Calculated properties

r2SCAN meta-GGA run on SnB5O7F3 [Cmc21] finished: conduction-band density-of-states effective mass = 10 m0, effective density of states in the conduction band at 300 K = 8.3e+20 cm^-3, energy distance from the lowest conduction band to the next = 0.00 eV, effective mass of a hole (m*_h) = 2.5 m0, density of states effective mass of holes = 3.8 m0, valence band effective density of states N_v at 300 K = 1.9e+20 cm^-3
r2SCAN+U run on TiV3O8 [P1] finished: conduction-band density-of-states effective mass = 2.7 m0, effective density of states in the conduction band at 300 K = 1.1e+20 cm^-3, ΔE to next CB (same spin) = 0.21 eV, energy separation to the opposite-spin conduction band minimum = 0.85 eV, effective mass of a hole (m*_h) = 3.6 m0, density of states effective mass of holes = 4.1 m0